DFT results

| Compound | Space group | Functional | Volume-specific absorption cross-section σ_abs/V of a small sphere in H₂O (400–700 nm) [μm²/μm³] | Volume-specific absorption cross-section σ_abs/V of a small sphere in H₂O (700–1350 nm) [μm²/μm³] |
|---|---|---|---|---|
| buckhornite (AuBiPb2Te2S3) | - | r2SCAN+rVV10 | 6.1 | 3.5 |
| Ta3Nb13 | Amm2 | DFT-r2SCAN | 14 | 4.5 |
| NiY4SeS2 | No. 10 | DFT-r2SCAN | 21 | 13 |
| Pt2SmSi2 | No. 129 | DFT-r2SCAN | 20 | 7.5 |
| Pd9YLa2 | No. 123 | DFT-r2SCAN | 8.7 | 6.5 |
| SnY | No. 62 | DFT-r2SCAN | 13 | 7.2 |
| In2MgBa3 | No. 123 | DFT-r2SCAN | 34 | 6.7 |
| Ga3Ni4Si | No. 146 | DFT-r2SCAN | 13 | 4.8 |